Within r²SCAN+U, PuFeSrO$_{6}$ in P$\bar{3}$1c is found to have an effective density of valence states at 300 K of 5.1e+20 per cm³, a distance to the next valence band of its spin of 0.00 eV and a distance to the valence top of the other spin of 0.31 eV. Within r²SCAN, Sc2NTe in R-3m is found to have a nearest neighbours (Sc–N) of 2.33 Å and a nearest neighbours (Sc–Te) of 2.92 Å. ordered VBr$_{1.5}$Cl$_{0.5}$ in C2/m was studied in r²SCAN+U+rVV10, where its hole mass (along b) equals 3.0 m_e, its hole mass (at 4° from c) equals 4.9 m_e and its hole mass (at 4° from the normal to the bc plane) equals 45 m_e. PuScI$_{4}$ in P2/m was studied in r²SCAN+rVV10, where its field gradient Vzz (Sc) equals -1.60 ×10²¹ V/m², its field gradient's asymmetry (Sc) equals 0.71, its quadrupole coupling size (Sc) equals 8.51 MHz and its highest NQR line (Sc) equals 1.73 MHz. Within r²SCAN, Hf$_{2}$ON$_{2}$ in P1 is found to have a cohesive energy with spin-orbit coupling of 7.36 eV/atom. Within r²SCAN, SrCaPdAg in F-43m is found to have a volume of 25.4 Å³ per atom. Within r²SCAN, Sn$_{4}$ZnPd$_{3}$Sr$_{2}$ in P$\bar{4}$m2 is found to have a states at Fermi level with spin-orbit coupling of 0.41 per eV per atom. Within r²SCAN, Mn$_{7}$Zr$_{5}$ in P$\bar{1}$ is found to have a volume of 17.6 Å³ per atom. Within r²SCAN, SnAg$_{2}$Ba$_{5}$ in I4/mcm is found to have an electrons per atom (filled shells, Sn 5p) of 4.4 and a band centre from the Fermi level (filled shells, Sn 5p) of -1.23 eV. Within r²SCAN+rVV10, Sr$_{2}$TlKBr$_{6}$ in R3 is found to have an electron density of states mass of 0.94 m_e, an effective density of conduction states at 300 K of 2.3e+19 per cm³, a distance to the next conduction band of 0.94 eV, a hole mass of 5.8 m_e, a hole density of states mass of 5.9 m_e and an effective density of valence states at 300 K of 3.6e+20 per cm³. Within r²SCAN, Sc2MoAg in P4/mmm is found to have a mean Bader charge (Sc) of 1.37 e, a mean Bader charge (Mo) of -1.53 e and a mean Bader charge (Ag) of -1.22 e. C$_{11}$H$_{14}$ClNO$_{2}$ in P2$_{1}$ was studied in HSE, where its calculated band gap equals 5.10 eV. Within r²SCAN, Ag$_{2}$Pd$_{9}$Mo in P4/mmm is found to have a reflectance (450 nm) of 64 %, a reflectance (550 nm) of 65 %, a reflectance (633 nm) of 65 % and a reflectance (650 nm) of 66 %. Within r²SCAN, Pd$_{5}$B$_{2}$ in C2/c is found to have a formation energy of -0.26 eV per atom. Experiment gives it a formation enthalpy of -179.3 kJ/mol, or -0.2655 eV/atom (Mn5C2 type). Ruthenium-99 Mössbauer spectra of Rh$_{6}$RuFe in P4/mmm was studied in r²SCAN, where its isomer shift against Ru metal (Ru) equals -0.08 mm/s, its quadrupole coupling (Ru) equals -0.02 mm/s, its field gradient Vzz (Ru) equals -0.31 ×10²¹ V/m² and its field gradient's asymmetry (Ru) equals 0.39. Zr$_{2}$MgN in R3m was studied in r²SCAN, where its wavelength (dip in reflectance) equals 410 nm and its reflectance (dip in reflectance) equals 38 %.